DFT results

Formula; Space group; Functional; Result
La2Rh3Zn; R-3m; PET-MAD-S 1.6 (machine-learned potential); "elastic stiffness c44 21.94 GPa; Poisson's ratio (Voigt–Reuss–Hill average) 0.363; longitudinal acoustic velocity (polycrystalline average) 4.012 km s⁻¹; polycrystalline shear wave velocity 1.861 km s⁻¹; elastic Debye temperature θ_D 234.2 K"
ScAgS2; P3m1; PET-OMAD-S (machine-learned potential); "elastic stiffness c44 14.71 GPa; Poisson's ratio (Voigt–Reuss–Hill average) 0.369; longitudinal acoustic velocity (polycrystalline average) 4.828 km s⁻¹; polycrystalline shear wave velocity 2.196 km s⁻¹; elastic Debye temperature θ_D 271.4 K"
Ca2Mg3Au; R-3m; DFT-PBEsol; "elastic stiffness c44 23.01 GPa; polarization-averaged intraband plasma energy 5.146 eV; Drude plasma frequency for light polarized in the basal plane 5.122 eV; c-axis unscreened plasma energy 5.194 eV; orientation-averaged ρλ product 12.96 10⁻¹⁶ Ω m²; in-plane ρλ product 12.81 10⁻¹⁶ Ω m²"
In2Co; I4/mcm; DFT-PBEsol; "elastic stiffness c44 43.08 GPa; Poisson's ratio (Voigt–Reuss–Hill average) 0.166; longitudinal acoustic velocity (polycrystalline average) 3.631 km s⁻¹; polycrystalline shear wave velocity 2.299 km s⁻¹; elastic Debye temperature θ_D 286.0 K"
Ti3SiN2; P6_3/mmc; PET-MAD-S 1.6 (machine-learned potential); "elastic stiffness c44 161.7 GPa; Poisson's ratio (Voigt–Reuss–Hill average) 0.237; longitudinal acoustic velocity (polycrystalline average) 8.555 km s⁻¹; polycrystalline shear wave velocity 5.021 km s⁻¹; elastic Debye temperature θ_D 736.5 K"
Zn2Cd2S3Se; R3m; PET-OMAD-S (machine-learned potential); "elastic stiffness c44 19.19 GPa; Poisson's ratio (Voigt–Reuss–Hill average) 0.341; longitudinal acoustic velocity (polycrystalline average) 4.385 km s⁻¹; polycrystalline shear wave velocity 2.156 km s⁻¹; elastic Debye temperature θ_D 254.6 K"
NbTa2TiC4; P4/mmm; DFT-PBEsol; "elastic stiffness c44 184.6 GPa; Poisson's ratio (Voigt–Reuss–Hill average) 0.217; longitudinal acoustic velocity (polycrystalline average) 7.618 km s⁻¹; polycrystalline shear wave velocity 4.577 km s⁻¹; elastic Debye temperature θ_D 683.4 K"
AlInLi2Se4; I-4; PET-OMat-S (machine-learned potential); "elastic stiffness c44 23.86 GPa; maximum zone-centre vibrational frequency of the computational cell 350.2 cm^-1; Poisson's ratio (Voigt–Reuss–Hill average) 0.288; longitudinal acoustic velocity (polycrystalline average) 3.807 km s⁻¹; polycrystalline shear wave velocity 2.076 km s⁻¹; elastic Debye temperature θ_D 234.7 K"
Zn2AgSc; F-43m; HISS; "elastic stiffness c44 55.06 GPa; Poisson's ratio (Voigt–Reuss–Hill average) 0.339; longitudinal acoustic velocity (polycrystalline average) 4.359 km s⁻¹; polycrystalline shear wave velocity 2.153 km s⁻¹; elastic Debye temperature θ_D 280.3 K"
HfZnO3; R-3; PBEsol0; "elastic stiffness c44 33.25 GPa; maximum zone-centre vibrational frequency of the computational cell 687.0 cm^-1; Poisson's ratio (Voigt–Reuss–Hill average) 0.378; longitudinal acoustic velocity (polycrystalline average) 5.364 km s⁻¹; polycrystalline shear wave velocity 2.378 km s⁻¹; elastic Debye temperature θ_D 356.2 K"
Y3Mg5; I4/mmm; PET-OMAD-S (machine-learned potential); "elastic stiffness c44 37.09 GPa; Poisson's ratio (Voigt–Reuss–Hill average) 0.292; longitudinal acoustic velocity (polycrystalline average) 4.509 km s⁻¹; polycrystalline shear wave velocity 2.444 km s⁻¹; elastic Debye temperature θ_D 276.4 K"
CdZnGe2Sb4; I-4; PET-OMat-S (machine-learned potential); "elastic stiffness c44 21.91 GPa; Poisson's ratio (Voigt–Reuss–Hill average) 0.326; longitudinal acoustic velocity (polycrystalline average) 3.422 km s⁻¹; polycrystalline shear wave velocity 1.738 km s⁻¹; elastic Debye temperature θ_D 184.2 K"
HfRu3N4; Pm-3m; DFT-PBEsol; "elastic stiffness c44 0.82 GPa; maximum site-projected spin moment 0.610 μB; Poisson's ratio (Voigt–Reuss–Hill average) 0.442"
ScPt2Ni; P4/mmm; SevenNet-l3i5 (machine-learned potential); "elastic stiffness c44 76.66 GPa; Poisson's ratio (Voigt–Reuss–Hill average) 0.339; longitudinal acoustic velocity (polycrystalline average) 4.554 km s⁻¹; polycrystalline shear wave velocity 2.246 km s⁻¹; elastic Debye temperature θ_D 303.5 K"
PbV2; I4/mmm; PET-OMat-S (machine-learned potential); "elastic stiffness c44 68.23 GPa; Poisson's ratio (Voigt–Reuss–Hill average) 0.275; longitudinal acoustic velocity (polycrystalline average) 4.366 km s⁻¹; polycrystalline shear wave velocity 2.432 km s⁻¹; elastic Debye temperature θ_D 313.4 K"
ScGe2TaO8; I-4m2; PET-OMat-S (machine-learned potential); "elastic stiffness c44 81.22 GPa; Poisson's ratio (Voigt–Reuss–Hill average) 0.315; longitudinal acoustic velocity (polycrystalline average) 7.160 km s⁻¹; polycrystalline shear wave velocity 3.720 km s⁻¹; elastic Debye temperature θ_D 549.0 K"
InAg2KCl6; R-3; PET-OMAD-S+D3(BJ) (machine-learned potential); "elastic stiffness c44 10.06 GPa; Poisson's ratio (Voigt–Reuss–Hill average) 0.313; longitudinal acoustic velocity (polycrystalline average) 2.902 km s⁻¹; polycrystalline shear wave velocity 1.515 km s⁻¹; elastic Debye temperature θ_D 170.1 K"
Sc4Y3N7; R3m; PET-OMat-S (machine-learned potential); "elastic stiffness c44 129.0 GPa; Poisson's ratio (Voigt–Reuss–Hill average) 0.199; longitudinal acoustic velocity (polycrystalline average) 8.317 km s⁻¹; polycrystalline shear wave velocity 5.096 km s⁻¹; elastic Debye temperature θ_D 714.5 K"
SnLa2PbO6; R3; MACE-MPA-0 (machine-learned potential); "elastic stiffness c44 37.04 GPa; Poisson's ratio (Voigt–Reuss–Hill average) 0.354; longitudinal acoustic velocity (polycrystalline average) 4.554 km s⁻¹; polycrystalline shear wave velocity 2.168 km s⁻¹; elastic Debye temperature θ_D 284.0 K"
TiTaW2Mo4; R-3m; PET-MAD-S 1.6 (machine-learned potential); "elastic stiffness c44 93.80 GPa; Poisson's ratio (Voigt–Reuss–Hill average) 0.301; longitudinal acoustic velocity (polycrystalline average) 4.936 km s⁻¹; polycrystalline shear wave velocity 2.633 km s⁻¹; elastic Debye temperature θ_D 347.0 K"
MgCd4S5; R3m; PET-OMat-S (machine-learned potential); "elastic stiffness c44 15.66 GPa; Poisson's ratio (Voigt–Reuss–Hill average) 0.349; longitudinal acoustic velocity (polycrystalline average) 4.343 km s⁻¹; polycrystalline shear wave velocity 2.093 km s⁻¹; elastic Debye temperature θ_D 237.8 K"
Ta3NbV2C6; P3m1; PET-OMAD-S (machine-learned potential); "elastic stiffness c44 200.8 GPa; Poisson's ratio (Voigt–Reuss–Hill average) 0.265; longitudinal acoustic velocity (polycrystalline average) 6.862 km s⁻¹; polycrystalline shear wave velocity 3.878 km s⁻¹; elastic Debye temperature θ_D 591.2 K"
AgRbSiF6; P312; PET-MAD-S 1.6 (machine-learned potential); "elastic stiffness c44 11.75 GPa; Poisson's ratio (Voigt–Reuss–Hill average) 0.379; longitudinal acoustic velocity (polycrystalline average) 3.233 km s⁻¹; polycrystalline shear wave velocity 1.429 km s⁻¹; elastic Debye temperature θ_D 185.9 K"
AgTlS; P-6m2; DFT-PBEsol; "elastic stiffness c44 14.09 GPa; Poisson's ratio (Voigt–Reuss–Hill average) 0.377; longitudinal acoustic velocity (polycrystalline average) 2.853 km s⁻¹; polycrystalline shear wave velocity 1.267 km s⁻¹; elastic Debye temperature θ_D 149.3 K"
InYS2; R-3m; SevenNet-l3i5 (machine-learned potential); "elastic stiffness c44 7.04 GPa; Poisson's ratio (Voigt–Reuss–Hill average) 0.337; longitudinal acoustic velocity (polycrystalline average) 3.538 km s⁻¹; polycrystalline shear wave velocity 1.754 km s⁻¹; elastic Debye temperature θ_D 197.7 K"
MgTeO4; I-4; SevenNet-0 (machine-learned potential); "elastic stiffness c44 6.59 GPa; Poisson's ratio (Voigt–Reuss–Hill average) 0.196; longitudinal acoustic velocity (polycrystalline average) 2.677 km s⁻¹; polycrystalline shear wave velocity 1.647 km s⁻¹; elastic Debye temperature θ_D 190.6 K"
Hg4S2SeTe; I-4; Stillinger-Weber (force field); "elastic stiffness c44 24.00 GPa; Poisson's ratio (Voigt–Reuss–Hill average) 0.344; longitudinal acoustic velocity (polycrystalline average) 3.215 km s⁻¹; polycrystalline shear wave velocity 1.569 km s⁻¹; elastic Debye temperature θ_D 173.2 K"
Hf2NiAu; P4mm; SevenNet-0 (machine-learned potential); "elastic stiffness c44 17.85 GPa; Poisson's ratio (Voigt–Reuss–Hill average) 0.435; longitudinal acoustic velocity (polycrystalline average) 3.758 km s⁻¹; polycrystalline shear wave velocity 1.274 km s⁻¹; elastic Debye temperature θ_D 164.6 K"
HgCd5Se4Te2; P3m1; Stillinger-Weber (force field); "elastic stiffness c44 22.23 GPa; Poisson's ratio (Voigt–Reuss–Hill average) 0.288; longitudinal acoustic velocity (polycrystalline average) 3.600 km s⁻¹; polycrystalline shear wave velocity 1.965 km s⁻¹; elastic Debye temperature θ_D 210.6 K"
GaPtHf; P6_3/mmc; MACE-MPA-0 (machine-learned potential); "elastic stiffness c44 39.99 GPa; Poisson's ratio (Voigt–Reuss–Hill average) 0.344; longitudinal acoustic velocity (polycrystalline average) 3.998 km s⁻¹; polycrystalline shear wave velocity 1.950 km s⁻¹; elastic Debye temperature θ_D 252.9 K"
CoMo2; I4/mcm; PET-OMat-S (machine-learned potential); "elastic stiffness c44 106.3 GPa; Poisson's ratio (Voigt–Reuss–Hill average) 0.331; longitudinal acoustic velocity (polycrystalline average) 6.074 km s⁻¹; polycrystalline shear wave velocity 3.054 km s⁻¹; elastic Debye temperature θ_D 423.2 K"
PtRu3Gd2; R-3m; SevenNet-0 (machine-learned potential); "elastic stiffness c44 19.55 GPa; Poisson's ratio (Voigt–Reuss–Hill average) 0.448; longitudinal acoustic velocity (polycrystalline average) 4.011 km s⁻¹; polycrystalline shear wave velocity 1.235 km s⁻¹; elastic Debye temperature θ_D 158.5 K"